* orthorhombic SnGeSi4 (space group Imm2), under an applied pressure of 2 GPa: PET-OMat-S (machine-learned potential) volume 23 Å³ per atom
* trigonal CdZn5S3Se3 (space group P3m1): mBJ hole mass (harmonic mean over directions) 0.572 m_e
* cubic ZnO (space group F-43m), +4.5% strain along the [001] axis, no transverse cell relaxation: HSE theoretical band gap 2.1 eV [measured: unstrained ZnO (zinc blende, F-43m): band gap = 3.27 eV]
* tetragonal RbAgCaH4 (space group I4mm): HSE theoretical band gap 2.6 eV
* orthorhombic SrPbHf2O6 (space group Imm2): HSE theoretical band gap 4.6 eV
* cubic Cs2AgAlCl6 (space group Fm-3m), in the Cs2KAlCl6 lattice: GGA-PBEsol (remark: without LO-TO splitting) highest zone-center phonon frequency 271 cm⁻¹
* trigonal Ag2InGaO4 (space group P-3m1): HSE lowest optical phonon at the zone centre (negative if imaginary) 30.21 cm⁻¹
* monoclinic HgBeS2 (space group Cm): GGA-PBEsol mean electron effective mass 0.19 electron masses